Computed values

Within r²SCAN+rVV10, polar orthorhombic (Pca21) HfO2 with Fe on 6.25% of the cation sites and compensating vacancies on 1.56% of the O sites (stress-free, one quasi-random Hf30Fe2O63 cell) is found to have an effective coordination number of Fe of 5.4, a mean bond length of Fe of 2.043 Å, an effective coordination number of Hf of 6.7, a mean bond length of Hf of 2.126 Å, an effective coordination number of O of 3.4 and a mean bond length of O of 2.121 Å.